Calculated properties

crystal & space group & case & functional & remark & energy of substitution [eV] \\
\hline
orthorhombic AuSn₄Sb₃ & Pmn2₁, orthorhombic & lithium on the tin site (site 1 of 3), 1/16 substitution & r2SCAN & - & -0.8 \\
cubic YbAl₂ & Fd3̄m, cubic & silicon on the aluminum site, 1/16 substitution & PBEsol & - & -0.2 \\
roquesite (CuInS₂) & - & silver on the indium site, 1/8 substitution & SevenNet-0+D3(BJ) (machine-learned potential) & - & 1.6 \\
monoclinic BaWO₄ & C2/c, monoclinic & zinc on the tungsten site, 1/4 substitution & mBEEF & doubtful: it includes the strain energy of another functional's geometry & 11.1 \\
V5Sb4 & I4/m & Mo substituting for V (12-fold site), 1 in 15 & r2SCAN & - & 0.1 \\
TaSiTe & P4/nmm & Se substituting for Te, 1 in 8 & N12 & doubtful: it includes the strain energy of another functional's geometry & -0.4 \\
tetradymite Bi₂Te₂S & - & iodine on the tellurium site, 1/14 substitution & HSE06+D3(BJ) & - & 0.0 \\
monoclinic Ca₃Mg₇Ag₄ & C2/m, monoclinic & lead on the magnesium site (site 4 of 4), 1/21 substitution & MS1 & doubtful: it includes the strain energy of another functional's geometry & -0.4 \\
monoclinic TaPt₂Se₅Te & Cm, monoclinic & antimony on the tellurium site, 1/6 substitution & SG4 & doubtful: it includes the strain energy of another functional's geometry & 0.3 \\
Ba2Se3S & P1 & As substituting for Se (site 2 of 3), 1 in 18 & r²SCAN+D4 & doubtful: it includes the strain energy of another functional's geometry & 1.3 \\
K2Mo3As3 & P-6m2 & P substituting for As (site 1 of 2), 1 in 12 & LDA & doubtful: it includes the strain energy of another functional's geometry & -0.2 \\
Ti5Ge3 & P63/mcm & Ni substituting for Ge, 1 in 12 & r²SCAN+rVV10 & - & 1.6 \\
In4Sn5 & I4/mmm & Pb substituting for Sn (next to 8 In and 4 Sn), 1 in 15 & PET-OMAD-S (machine-learned potential) & - & 0.0 \\
monoclinic Mg₇In₂Ga₂ & C2/m, monoclinic & thallium on the indium site, 1/6 substitution & PBEsol & - & 0.1 \\
fluorite-type CoSi2 & Fm-3m & Ti substituting for Si, 1 in 16 & PBEsol & - & 0.0 \\
Ag2CO3 & P21/m & Zn substituting for C, 1 in 6 & BEEF-vdW & doubtful: it includes the strain energy of another functional's geometry & 3.0 \\
tetragonal SrAgSi & I4̄m2, tetragonal & gold on the silver site, 1/10 substitution & HSE06 & - & -0.9 \\
rhombohedral Ni₃Si₄ & R3̄m, rhombohedral & aluminum on the silicon site (6-fold site), 1/16 substitution & r²SCAN+rVV10 & - & -0.2 \\
monoclinic Y₄SbAsSe₂ & P2/m, monoclinic & germanium on the antimony site, 1/4 substitution & MS0 & doubtful: it includes the strain energy of another functional's geometry & -0.1 \\
graphite (C) & P6₃/mmc, hexagonal & substitutional zinc dopant (site 1 of 2), 1/48 substitution & rVV10 & doubtful: the cell's symmetry or starting geometry may have kept it from a lower structure & 9.6 \\
trigonal Zr₆AlTe₂ & P31m, trigonal & selenium on the tellurium site, 1/6 substitution & LDA & doubtful: it includes the strain energy of another functional's geometry & -0.6 \\
cubic perovskite RbUO₃ & - & cesium on the rubidium site, 1/8 substitution & MACE-MPA-0 (machine-learned potential) & - & 0.4 \\
tetragonal La₂BiO₂ & I4/mmm, tetragonal & niobium on the lanthanum site, 1/10 substitution & r²SCAN+rVV10 & - & 4.0 \\
tetragonal PdS & - & molybdenum on the palladium site (site 3 of 3), 1/16 substitution & PET-OMat-S (machine-learned potential) & - & 1.2 \\
BeCdSe2 & Pna21 & Bi substituting for Se (site 1 of 2), 1 in 16 & MS-PBEl & doubtful: it includes the strain energy of another functional's geometry & 3.2 \\
Ti4Ga5Sn & P4/m & Hg substituting for Ga (next to 5 Ga, 1 Sn and 6 Ti), 1 in 15 & HSE06 & doubtful: it includes the strain energy of another functional's geometry & 1.0 \\
Ti3Ni4 & R-3 & Ta substituting for Ni (14-fold site), 1 in 16 & MS-PBEl & - & 1.4 \\
tetragonal MgWRh₆ & P4/mmm, tetragonal & vanadium on the tungsten site, 1/4 substitution & PBEsol & - & -0.1 \\
cubic ZrV₂O₇ & Pa3̄, cubic & iron on the zirconium site, 1/4 substitution & r2SCAN & - & 8.4 \\
tetragonal SrFe₂P₄ & I4/mmm, tetragonal & arsenic on the phosphorus site, 1/16 substitution & HSE06 & - & 0.7 \\
trigonal InAl₅As₂Sb₄ & P3m1, trigonal & silicon on the antimony site (site 3 of 4), 1/12 substitution & HSE06 & doubtful: it includes the strain energy of another functional's geometry & 1.4 \\
CuAlSTe & I212121 & Sn substituting for Al, 1 in 8 & HSE06 & doubtful: it includes the strain energy of another functional's geometry & 2.4 \\